DFT results

1. polar o-phase (Pca21) ZrO2 (011) film with 8 layers of metal ions and vacuum on both sides, polar axis c, in-plane lattice relaxed, with areas as cut, bare, faces named by its polarization as cut: r2SCAN on r2SCAN+rVV10 geometries (remark: not checked against measurements; the film left that phase as it relaxed, and what it became depends on the search) surface excess energy per unit area relative to the parent crystal, averaged over both sides 1.015 J m-2, energy with respect to the bulk monoclinic (P21/c) phase 349.6 meV per cation, vacuum level offset ΔE_vac (positive polar face minus negative polar face) 0.00 eV
2. polar o-phase (Pca21) HfO2 (001) film with 6 layers of metal ions and vacuum on both sides, polar axis c, with 2 × (O replaced by NH) on each face per 26 Å² cell, faces named by its polarization as cut: one-shot HSE06 on r2SCAN+rVV10 orbitals and geometries (remark: not checked against measurements; the film left that phase as it relaxed, and what it became depends on the search) surface excess energy per unit area, averaged over the top and bottom surfaces and referenced to the crystal and free NH3 and H2O at 0 K 2.598 J m-2, formation energy relative to bulk monoclinic P21/c and gas-phase NH3 and H2O at 0 K 780.0 meV per cation